Calculated properties

| formula | symmetry | case | method | result |
|---|---|---|---|---|
| CuHg2BSe2S2 | P-4 | 2 + 2 superlattice | PBEsol | mean atomic volume 20.4 Å³/atom |
| ordered Y$_2$CSe$_{0.5}$S$_{0.5}$ | R3m, no. 160 | SL with (m, n) = (2, 2) | PET-OMat-S+D3(BJ) (machine-learned potential) | formation enthalpy -1.29 eV per atom |
| H$_2$S$_2$Sr | - | atomically thin sheet, parallel bilayer, H-on-S stacking | r2SCAN+D3(BJ) | conduction band minimum below the vacuum level 1.30 eV |
| BiCoGaInLa | Pmmm, no. 47 | SL with (m, n) = (1, 1) | HSE06 | bulk modulus 70 GPa |